hybrid DFT (HSE06) run on rhombohedral Zr6Ti12O (space group R-3m), (0001) face, thickness t = 9.6 Å finished: work function = 4.51 eV
DFT-PBEsol run on Hf2CoNi2Si4 (space group P3m1), neutral Ni vacancy (7-fold site), 36-atom cell, from the pure elements finished: formation energy = 1.89 eV
hybrid DFT (HSE06) run on tetragonal V5MoMn4 (space group P4/mmm), (101) face, thickness t = 5.6 Å (remark: doubtful: it includes the strain energy of another functional's geometry) finished: surface energy = 3.73 J/m2
hybrid DFT (HSE06) run on tetragonal Ca2Ag (space group I4/mcm), (101) face, thickness t = 12.2 Å finished: work function = 2.86 eV
DFT-PBEsol run on stannite Cu2HgSnS4, As replacing Sn (As_Sn), on 1 of 4 sublattice sites finished: substitution energy = 1.45 eV
SevenNet-l3i5+D3(BJ) (machine-learned potential) run on Hf2ZrSnSe8 (space group P2/m), As substituting for Se (site 3 of 4), 1 in 16 finished: substitution energy = 1.19 eV
WC run on Ga2Ti2O7 (space group P21/c), (010) surface, 14.7 Å film (remark: doubtful: it includes the strain energy of another functional's geometry) finished: surface energy = 1.02 J/m2
DFT (r2SCAN) run on hexagonal ScNi6P4 (space group P-6m2) finished: lattice constant a = 6.552 Å, lattice constant c = 3.492 Å
SevenNet-0 (machine-learned potential) run on monoclinic MgAgF4 (space group P21/c), (001) face, thickness t = 10.8 Å finished: surface energy = 0.39 J/m2
HISS run on tetragonal CrRh (space group P4/mmm), (110) face, thickness t = 7.4 Å finished: density of states within about 0.2 eV of the Fermi level = 0.417 states/eV per atom, spin polarisation near the Fermi level = 53.58 %, largest spin moment on one atom = 4.000 μB
r2SCAN+SOC run on PdZrSb2 (space group P4/nmm), (100) surface, 4.2 Å film (remark: doubtful: it includes the strain energy of another functional's geometry) finished: surface energy = 0.71 J/m2
HSE06+D3 run on monoclinic Hf3TiS4Se4 (space group Cm) finished: mean spacing of the layers = 6.185 Å
r2SCAN+rVV10 run on TaPd14Cu (space group P4/mmm) finished: density of states within about 0.4 eV of the Fermi level = 0.954 states/eV per atom
hybrid DFT (HSE06) run on rhombohedral Ti3VCN3 (space group R3m), (11-20) face, thickness t = 4.4 Å finished: work function = 3.39 eV
DFT (r2SCAN) run on tetragonal TlCuF3 (space group I4/mcm), neutral Cu vacancy (V_Cu), supercell size: 30 atoms (remark: doubtful: the average over energy may be far from the value at the Fermi level itself, and can even change the other way) finished: density of states within about 0.4 eV of the Fermi level = 0.314 states/eV per atom
DFT (LDA) run on chalcopyrite AgAlS2 (space group I-42d), Fe replacing Al (Fe_Al), 10% Fe-doped finished: net spin moment of the cell = 4.999 μB, largest spin moment on one atom = 3.343 μB